According to r2SCAN meta-GGA, recoil-free γ-ray resonance absorption by iridium-193 in MoNiIr2 (Pmmn, #59) has a quadrupole splitting (QS) at the Ir site of -1.38 mm/s, a Vzz(Ir) of -8.51 ×10²¹ V/m² and an EFG asymmetry parameter η at the Ir site of 0.56.
According to r2SCAN meta-GGA, recoil-free γ-ray resonance absorption by iridium-193 in Ag6IrF12 (R-3, #148) has a quadrupole splitting (QS) at the Ir site of 2.07 mm/s, a Vzz(Ir) of 13.4 ×10²¹ V/m² and an EFG asymmetry parameter η at the Ir site of 0.00.
At the r2SCAN meta-GGA level, the 197Au Mössbauer spectrum of Y2Cu3AuGa4 (P-4m2) shows a quadrupole splitting (QS) at the Au site of -0.77 mm/s, a Vzz(Au) of -7.23 ×10²¹ V/m² and an EFG asymmetry parameter η at the Au site of 0.00.
According to r2SCAN meta-GGA, recoil-free γ-ray resonance absorption by gold-197 in Sr3Au2 (R-3, #148) has a quadrupole splitting (QS) at the Au site of -1.08 mm/s, a Vzz(Au) of -8.99 ×10²¹ V/m² and an EFG asymmetry parameter η at the Au site of 0.92.
According to r2SCAN meta-GGA, recoil-free γ-ray resonance absorption by iridium-193 in IrO3 (P6_322, #182) has a quadrupole splitting (QS) at the Ir site of 1.56 mm/s, a Vzz(Ir) of 10.1 ×10²¹ V/m² and an EFG asymmetry parameter η at the Ir site of 0.00.
At the r2SCAN meta-GGA level, recoil-free γ-ray resonance absorption by gold-197 in Mg6AuSn (P4/mmm, #123) shows a quadrupole splitting (QS) at the Au site of -0.62 mm/s, a Vzz(Au) of -5.81 ×10²¹ V/m² and an EFG asymmetry parameter η at the Au site of 0.00.
At the r2SCAN meta-GGA level, recoil-free γ-ray resonance absorption by iridium-193 in Y5Ir2Ga (I4/mcm, #140) shows a quadrupole splitting (QS) at the Ir site of -2.74 mm/s, a Vzz(Ir) of -17.7 ×10²¹ V/m² and an EFG asymmetry parameter η at the Ir site of 0.16.
According to r2SCAN+rVV10, the 197Au Mössbauer spectrum of Bi4AuTe7 (P-3m1) has a quadrupole splitting (QS) at the Au site of 0.35 mm/s, a Vzz(Au) of 3.27 ×10²¹ V/m² and an EFG asymmetry parameter η at the Au site of 0.00.
According to r2SCAN meta-GGA, recoil-free γ-ray resonance absorption by iridium-193 in W2Ru5Ir (Amm2, #38) has a quadrupole splitting (QS) at the Ir site of -1.29 mm/s, a Vzz(Ir) of -8.32 ×10²¹ V/m² and an EFG asymmetry parameter η at the Ir site of 0.14.
According to r2SCAN+rVV10, recoil-free γ-ray resonance absorption by iridium-193 in AgIrCl6 (C2, #5) has a quadrupole splitting (QS) at the Ir site of 0.49 mm/s, a Vzz(Ir) of 3.00 ×10²¹ V/m² and an EFG asymmetry parameter η at the Ir site of 0.56.
At the r2SCAN meta-GGA level, recoil-free γ-ray resonance absorption by iridium-193 in Zr3Rh2Ir (Cmmm, #65) shows a quadrupole splitting (QS) at the Ir site of -0.20 mm/s, a Vzz(Ir) of -1.20 ×10²¹ V/m² and an EFG asymmetry parameter η at the Ir site of 0.80.
According to r2SCAN meta-GGA, recoil-free γ-ray resonance absorption by gold-197 in Pd3Au4Zn2 (Immm, #71) has a quadrupole splitting (QS) at the Au site of -0.65 mm/s, a Vzz(Au) of -5.59 ×10²¹ V/m² and an EFG asymmetry parameter η at the Au site of 0.76.